First-principles data

Crystal; Space group; Functional; Remark; Total magnetic moment per atom [μ_B/atom]
hexagonal nickel monoantimonide; -; r2SCAN meta-GGA; -; 0.0
Co3In2O8; C2/m; DFT (PBEsol); -; 0.1
Li3GdBr6; C2; r2SCAN+rVV10; the magnetic order is undecided; 0.7
BaCa2Al2Si2; Immm; r2SCAN meta-GGA; -; 0.0